When Pt in Fm$\bar{3}$m is calculated with RPBE on rescaled PBEsol geometries (remark: not checked against measurements), the area-normalized bulk ballistic conductance G$_{bal}$/A along [1$\bar{1}$0] at 300 K is 2.01 ×10¹⁵ S/m².